At the r²SCAN+rVV10 shifted to the HSE06 gap level, C14H14N8S4 [P21/c, #14] shows a long-wavelength refractive index of 1.92, an electronic dielectric constant of 3.67, a real refractive index (589 nm) of 2.00, a long-wavelength birefringence of 0.141, a Δn(589 nm) of 0.141 and an Abbe no. of 14.